| Formula | Theory | Interfacial energy [J m⁻²] |
|---|---|---|
| TiCu on GaP(001) | r²SCAN | -0.27 |
| In2AsP(110) covered by ScPt | r²SCAN | 0.10 |
| BeTe(110) covered by TiCr2 | r²SCAN | 0.91 |
| α-Ga2O3(0001) covered by Ti2AlN | r²SCAN | -4.22 |
| Ge(100) covered by Au3In | r²SCAN | 0.40 |
| InAs(110) covered by ScCu | r²SCAN | -1.16 |
| W on Ge(001) | r²SCAN | 1.73 |
| Cd2SeTe(110) covered by NiAs2 | r²SCAN | 0.98 |
| Si(100) covered by RhSi, with H segregation | r²SCAN | 1.33 |
| ZnO(10-10) covered by PtZn | r²SCAN | 1.46 |
| O-terminated diamond(111) covered by VCoSi | r²SCAN | -3.53 |
| InAs(100) covered by Sb | r²SCAN | 0.65 |
| β-Ga2O3(100) covered by VPt | r²SCAN | 0.50 |
| AlGaSb2(110) covered by Pd | r²SCAN | -2.58 |
| Si(110) covered by Ti2AlC | r²SCAN | -0.20 |
| H-terminated diamond(111) covered by Al | r²SCAN | -0.07 |